Computed values

ScYSe3 (Pnma, orthorhombic) | HSE06 | calculated VBM–CBM gap 2.2 eV
Zn4Cu4Zr3 (C2/m, monoclinic) | r²SCAN | calculated VBM–CBM gap 0.0 eV
SnNi2S3 (P-3m1, trigonal) | HSE06 | calculated VBM–CBM gap 0.1 eV
Ti5Mn (P4/mmm) | r²SCAN | calculated VBM–CBM gap 0.0 eV